Q: What does r2SCAN+rVV10//rev-vdW-DF2 give for the reaction CH2C(O)CHCC(C)CC* + O* → CHC(O)CHCC(C)CC* + OH* on Ru(10-11) (remark: not checked against measurements)?
A: The reaction energy (each species adsorbed separately) is 0.42 eV.

Task: estimate the rev-vdW-DF2//r2SCAN+rVV10 result for the reaction O-[C4H11Si]* + MoCl5 → O-MoCl4* + [C4H11Si]Cl at a full inhibitor layer of butylsilane (bound by SiH3(nBu) + H* → SiC4H11* + H2; 2.7 per nm²) on amorphous Al2O3 surface with an OH density of 7.2 nm⁻² (1.11 nm² cell) (remark: not checked against measurements; one patch of a glass that a learned potential made; the separated products may be too high; the slab has a lower form).
Answer: reaction energy (from the separated reactants to the separated products) -0.31 eV

Q: What does rev-vdW-DF2 give for *CH3Cl → *CH3 + *Cl on Mo3Si(110) (Si-terminated) (remark: not checked against measurements)?
A: The reaction energy (each species adsorbed separately) is -1.22 eV.

Task: estimate the rev-vdW-DF2 result for the reaction HF* + O* → OH* + F* on Si-terminated tetragonal WSi2(112) (remark: not checked against measurements; the surface itself rearranges).
Answer: reaction energy (each species adsorbed separately) -1.95 eV

Task: estimate the optB88-vdW//r2SCAN+rVV10 result for the reaction HfI4 → HfI3* + I* on amorphous Ta2O5 with 4.7 OH per nm² (1.27 nm² cell) (remark: not checked against measurements; one patch of a glass that a learned potential made; the slab has a lower form).
Answer: reaction energy (from the separated reactants to the adsorbed products, with the surface annealed) -1.97 eV

Q: What does RPBE//rev-vdW-DF2 give for the surface reaction CHNH2* → CHNH* + H* on the Al-terminated γ-TiAl(110) surface (remark: not checked against measurements)?
A: The reaction energy (each species adsorbed separately) is -0.42 eV.

Q: What does optB88-vdW//rev-vdW-DF2 give for the decomposition of adsorbed Si(CH3)(OC(CH3)(CHC(CH3)(O))) to adsorbed SiOC(CH3)(CHC(CH3)(O)) and adsorbed CH3 on Co(0001) (remark: not checked against measurements)?
A: The reaction energy (each species adsorbed separately) is 0.68 eV.

Task: estimate the r2SCAN+rVV10//rev-vdW-DF2 result for dissociation of adsorbed SiCl2F2 into adsorbed SiClF2 and an adsorbed Cl atom on Si-terminated IrSi(011) (axes b < a < c) (remark: not checked against measurements).
Answer: reaction energy (each species adsorbed separately) -1.87 eV

Q: What does rev-vdW-DF2 give for the decomposition of adsorbed SiH2OC(CF3)(CHC(CF3)(O)) to adsorbed hfac and SiH2 on Ir(211) (hfac: hexafluoroacetylacetonate) (remark: not checked against measurements; a pose with a barely broken bond is lower)?
A: The reaction energy (each species adsorbed separately) is -0.06 eV.

Task: estimate the rev-vdW-DF2 result for the reaction SiN* → N* + Si* on Si-terminated TaSi2(10-12) (remark: not checked against measurements; the surface itself rearranges).
Answer: reaction energy (each species adsorbed separately) 0.27 eV

Task: estimate the rev-vdW-DF2 on r2SCAN+rVV10 geometries result for the reaction Si-O + NH3 → Si-NH2 + H-O of one molecule with one Si-O bond in amorphous SiO2 with one OH group to six Si (modelled as Si36O75H6) (lowest found in a search over such bonds) (remark: the same calculation in r2SCAN+rVV10 missed its lab check on reaction energies; the glass is a bond-switching model).
Answer: reaction energy (from the free gas and the empty glass, negative if favourable) -0.35 eV

Q: What does RPBE//rev-vdW-DF2 give for the reaction Al(CH3)2* + TaBr5* → Al(CH3)2Br* + TaBr4* on Al-terminated Al3Ta(110) (remark: this method puts whole depositions too far uphill)?
A: The reaction energy (each species adsorbed separately) is -1.42 eV.

Q: What does rev-vdW-DF2 give for Ru(CH3CH(CH2)CH3)Cl(CO)3* → Ru(CH3C(CH2)CH3)Cl(CO)3* + H* on the Al-terminated RuAl(100) surface (remark: this method puts whole depositions too far uphill)?
A: The reaction energy (each species adsorbed separately) is 0.31 eV.

Q: What does r2SCAN+rVV10 give for the reaction Si-N + H2 → Si-H + H-N of one molecule with one Si-N bond in hydrogenated silicon nitride glass (SiN:H, H atomic fraction 20%) represented by Si44N62H26 (at one 1.75 Å bond picked for a low transition state, with the attacked Si bonded to 4 N, and the leaving N to 3 Si at angles of 116° and 133° to the bond) (remark: this method missed its lab check on reaction energies; the glass is a bond-switching model; the attacked bond doesn't fully break)?
A: The reaction energy (from the free gas and the empty glass, negative if favourable) is -0.33 eV.

Task: estimate the optB88-vdW//rev-vdW-DF2 result for CH3CH2C(ads) → CH3CHC(ads) + H(ads) on TiSi(210) (Si termination, b < c < a setting) (remark: not checked against measurements).
Answer: reaction energy (each species adsorbed separately) 0.25 eV

Q: What does optB88-vdW//rev-vdW-DF2 give for SiHI3(ads) → SiHI2(ads) + I(ads) on CoSi(100) with mixed Co/Si termination (remark: not checked against measurements; an adsorbate has partly split)?
A: The reaction energy (each species adsorbed separately) is -0.36 eV.

Task: estimate the r2SCAN+rVV10//rev-vdW-DF2 result for CH2CHC(ads) → CHCHC(ads) + H(ads) on Al3Sc(111) with mixed Al/Sc termination (remark: not checked against measurements).
Answer: reaction energy (each species adsorbed separately) -0.21 eV

Task: estimate the RPBE//rev-vdW-DF2 result for the reaction Al(EtCp)Cl* → Al(EtCp)* + Cl* on Al/Ir-terminated IrAl(110) (remark: this method puts whole depositions too far uphill).
Answer: reaction energy (each species adsorbed separately) 0.15 eV

Task: estimate the r2SCAN+rVV10 result for the etch step (*Ge)(*Si)(*SiF)SiF → the surface without it + SiF2(g) (SiF2 leaving, with its neighbour's F; Ge in place of one of the site's Si neighbours) on Si(100) 2×1 with both atoms of every dimer bearing one F (1.18 nm² cell) (remark: this method missed its lab check on desorption; for the first to leave a perfect terrace).
Answer: reaction energy (to the separated products) 4.75 eV

Task: estimate the r2SCAN on r2SCAN+rVV10 geometries result for the reaction Si-C + H2O → Si-OH + H-C of one molecule with one Si-C bond in OSG (SiCOH) with a Si-CH2-Si to Si-O-Si ratio of 1:3 (Si32C16O48H32 cell) (at one 1.87 Å bond picked for a low product, with the attacked Si bonded to 2 O and 2 C, and the leaving C to 2 H and 2 Si at angles of 107°, 111° and 116° to the bond) (remark: the same calculation in r2SCAN+rVV10 missed its lab check on reaction energies; the glass is a bond-switching model).
Answer: reaction energy (from the free gas and the empty glass, negative if favourable) -1.07 eV

Q: What does optB88-vdW//rev-vdW-DF2 give for the reaction H2* → 2 H* on Al/Ni-terminated NiAl(110) (remark: not checked against measurements)?
A: The reaction energy (each species adsorbed separately) is -0.44 eV.

Q: What does optB88-vdW//rev-vdW-DF2 give for Al(CH3)I2(ads) → AlI2(ads) + CH3(ads) on Al-terminated theta-CuAl2(001) (remark: this method puts whole depositions too far uphill)?
A: The reaction energy (each species adsorbed separately) is 0.08 eV.

Task: estimate the r2SCAN+rVV10 result for the reaction Cl* + H* → HCl(g) (recombinative desorption) at neighbouring atoms of two dimers in one row (Si-Cl and Si-H) on otherwise uncovered Si(001)-2×1 surface, one P atom buried just below the reacting site (2.36 nm² cell) (remark: not checked against measurements).
Answer: reaction energy (to the separated products) 2.93 eV

Q: What does r2SCAN+rVV10//rev-vdW-DF2 give for ligand dissociation over Si-terminated NbSi2(10-12) (*Nb(N(CH3)2) → *Nb + *N(CH3)2) (remark: this method puts whole depositions too far uphill; the surface itself rearranges)?
A: The reaction energy (each species adsorbed separately) is -0.04 eV.

Q: What does ωB97M-V//r2SCAN+rVV10 give for the reaction NH2* + H* → NH3(g) (recombinative desorption) at two neighbouring top atoms (Ga-NH2 and Ga-H) on H/GaN(0001), with the reaction site excluded from the H coverage (H on three top atoms in four, 1.05 nm² cell) (remark: not checked against measurements; the surface rearranged as it relaxed)?
A: The reaction energy (to the separated products) is 3.11 eV, the reaction energy (to the adsorbed products, before desorption) is 1.23 eV and the desorption energy of the gaseous product is 1.88 eV.

Task: estimate the r2SCAN+rVV10 result for the reaction EtSH → SEt* + H* (by S-H scission, opening one of the surface's Si-N bonds; EtSH = ethanethiol) on amorphous Si3N4 with 4.3 NH2 and 4.3 NH per nm² (1.16 nm² cell) (remark: not checked against measurements; its edge-sharing tetrahedra may be unusually reactive; one patch of a glass that a learned potential made; the slab has a lower form).
Answer: reaction energy (from the separated reactants to the adsorbed products) -0.55 eV

Task: estimate the r2SCAN+rVV10//rev-vdW-DF2 result for the Ni(CO)4* fragmentation step giving Ni(CO)3* + CO* on a NiSi(111) slab with an Ni/Si mixed termination (remark: this method puts whole depositions too far uphill).
Answer: reaction energy (each species adsorbed separately) -0.64 eV

Q: What does PBE0-D3(BJ) on r2SCAN+rVV10 geometries give for the reaction Al-N + H2 → Al-H + H-N of one molecule with one Al-N bond in glassy AlN (mean over 3 typical bonds) (remark: the same calculation in r2SCAN+rVV10 missed its lab check on reaction energies; a learned potential made the glass; the search is unsure in glasses with a metal; many such bonds gave no path; at some sites the attacked bond doesn't fully break; at some sites it includes a lasting rearrangement of the glass)?
A: The reaction energy (from the free gas and the empty glass, negative if favourable) is 0.75 eV.

Q: What does optB88-vdW//r2SCAN+rVV10 give for the reaction Si2Cl6 → Si2Cl3* + Cl* + Cl* + Cl* (in which further bonds part too) on bare W(110) (1.13 nm² cell) (remark: not checked against measurements; other bonds change too)?
A: The reaction energy (from the separated reactants to the adsorbed products, with the surface annealed) is -5.40 eV.

Task: estimate the RPBE//r2SCAN+rVV10 result for the reaction SnCl4(g) → SnCl3* + Cl* (dissociative adsorption; the two halves go to neighbouring atoms of two dimers in one row) at whichever two nearby dimer atoms give the lowest path (bare Ge and bare Ge) on clean Ge(001)-2×1 (2.56 nm² cell) (remark: not checked against measurements).
Answer: reaction energy (from the separated reactants to the product) -1.47 eV

Q: What does ωB97M-V//r2SCAN+rVV10 give for the reaction O-H* + Ir(acac)3 → O-Ir(acac)2* + Hacac (Ir(acac)3 = tris(acetylacetonato)iridium) at a full inhibitor layer of (dimethylamino)trimethylsilane (bound by SiMe3(NMe2) + H* → SiC3H9* + C2H7N; 2.8 per nm²), less one molecule per cell, on amorphous SiO2 surface with an OH density of 4.1 nm⁻² (1.45 nm² cell) (remark: not checked against measurements; one patch of a glass that a learned potential made; the slab has a lower form)?
A: The reaction energy (from the separated reactants to the adsorbed products) is -0.01 eV and the reaction energy (from the separated reactants to the separated products) is 1.24 eV.

Q: What does optB88-vdW//rev-vdW-DF2 give for CH2CCHC(ads) → CHCCHC(ads) + H(ads) on the Ni(111) surface (remark: not checked against measurements)?
A: The reaction energy (each species adsorbed separately) is -0.14 eV.